the reaction Si2H6* → SiH3SiH2* + H* on Ru(0001) precovered with 5.9 O per nm², 1.02 nm² cell by harmonic transition-state theory on optB88-vdW//rev-vdW-DF2 (remark: the same calculation in rev-vdW-DF2 missed its lab check on clean surfaces' barriers) -> log₁₀ of the reaction probability per gas-surface collision at 300 °C, without blocking by the layer 0.0